Computed values

Compound & Symmetry & Case & Theory & Remark & Defect formation enthalpy ΔH$_{f}$ [eV] \\
\hline
ordered Sc$_{0.5}$In$_{0.5}$N & P1 & neutral Cu$_{\mathrm{i}}$, supercell size: 24 atoms, reference: pure elements & DFT-PBEsol & doubtful: it relaxed to a cell whose proportions differ from the given one's by over 8% & 2.88 \\
VNiGa & P6$_{3}$/mmc & neutral Vac$_{\mathrm{Ga}}$, supercell size: 36 atoms, reference: pure elements & DFT (r2SCAN) & - & 1.28 \\
La$_{2}$Ni$_{4}$GaSi$_{3}$ & P$\bar{4}$m2 & neutral Ga$_{\mathrm{Ni}}$ (site 2 of 3), supercell size: 30 atoms, reference: pure elements & OFR2 & doubtful: it includes the strain energy of another functional's geometry & 0.17 \\
LaPt$_{2}$Zn$_{2}$ & P4/mmm & neutral V$_{\mathrm{La}}$, supercell size: 30 atoms, reference: pure elements & DFT-PBEsol & - & 4.40 \\
SrRu2BGe2 & P4/mmm & neutral C interstitial, 24-atom cell, from the pure elements & DFT-PBEsol & - & 1.88 \\
In$_{2}$GaP$_{3}$ & Pmn2$_{1}$ & neutral O$_{\mathrm{i}}$, supercell size: 24 atoms, reference: pure elements & DFT-PBEsol & - & -1.54 \\
FeNi$_{2}$GeO$_{6}$ & R3 & neutral Ge$_{\mathrm{i}}$, supercell size: 40 atoms, reference: pure elements & MS1 & doubtful: it includes the strain energy of another functional's geometry & -1.26 \\
Mg$_{2}$YAg & Cmcm & neutral O$_{\mathrm{i}}$, supercell size: 32 atoms, reference: pure elements & DFT (r2SCAN) & - & -5.10 \\
BaSrPdAl & R3m & neutral Al$_{\mathrm{Pd}}$, supercell size: 28 atoms, reference: pure elements & DFT (r2SCAN) & - & 1.07 \\
InAl9Sb10 & P1 & neutral In-on-Al antisite (site 4 of 9), 40-atom cell, from the pure elements & DFT-PBEsol & - & 0.14 \\
Ir$_{5}$In$_{3}$ & Cmmm & neutral V$_{\mathrm{Ir}}$ (site 2 of 3), supercell of 32 atoms, under indium-rich conditions & r²SCAN+SOC & doubtful: it includes the strain energy of another functional's geometry & 0.39 \\
Na$_{3}$Ba$_{3}$AsSb$_{2}$ & P$\bar{6}$2m & neutral Ba$_{\mathrm{Na}}$, supercell size: 27 atoms, reference: pure elements & PET-OMat-S (machine-learned potential) & - & 0.07 \\
Y$_{2}$PtN$_{2}$ & I4/mmm & neutral V$_{\mathrm{N}}$, supercell size: 25 atoms, reference: pure elements & DFT (r2SCAN) & - & 2.44 \\
Mg$_{2}$CoZn$_{3}$ & R$\bar{3}$m & neutral Zn$_{\mathrm{Mg}}$, supercell size: 24 atoms, reference: pure elements & OFR2 & doubtful: it includes the strain energy of another functional's geometry & 0.51 \\
La2CuIn7 & P4mm & neutral In vacancy (site 2 of 5), 30-atom cell, from the pure elements & PET-MAD-S 1.6 (machine-learned potential) & - & -0.17 \\
Ir$_{3}$Ni$_{7}$ & C2/m & neutral H$_{\mathrm{i}}$, supercell of 30 atoms, under iridium-rich conditions & DFT-PBEsol & - & 0.10 \\
Zr$_{3}$C$_{2}$ & R$\bar{3}$m & neutral H$_{\mathrm{i}}$, supercell of 35 atoms, under carbon-rich conditions & LAK & doubtful: it includes the strain energy of another functional's geometry & -0.77 \\
CrAu$_{3}$ & I4/mmm & neutral Cr$_{\mathrm{i}}$, supercell of 32 atoms, under chromium-rich conditions & DFT-PBEsol & - & 3.02 \\
YAlSi & P31m & neutral O$_{\mathrm{i}}$, supercell size: 27 atoms, reference: pure elements & DFT (r2SCAN) & - & -3.64 \\
NaCaCoH$_{6}$ & F$\bar{4}$3m & neutral V$_{\mathrm{Ca}}$, supercell size: 36 atoms, reference: pure elements & DFT (LDA) & doubtful: it includes the strain energy of another functional's geometry & 7.47 \\
Cu2MnGaSe4 & I-42m & neutral Ga-on-Mn antisite, 32-atom cell, from the pure elements & PET-OMat-S (machine-learned potential) & - & -0.55 \\
CrZr2TaC4 & Cmmm & neutral Cr vacancy, 32-atom cell, from the pure elements & r²SCAN+rVV10 & doubtful: it includes the strain energy of another functional's geometry & 4.95 \\
half-Heusler ZrIrAs & - & neutral As$_{\mathrm{Zr}}$, supercell size: 48 atoms, reference: pure elements & DFT-PBEsol & - & 2.38 \\
Y$_{3}$Sn$_{7}$ & Cmmm & neutral V$_{\mathrm{Sn}}$ (site 3 of 4), supercell of 30 atoms, under yttrium-rich conditions & PET-OMAD-S (machine-learned potential) & - & 0.17 \\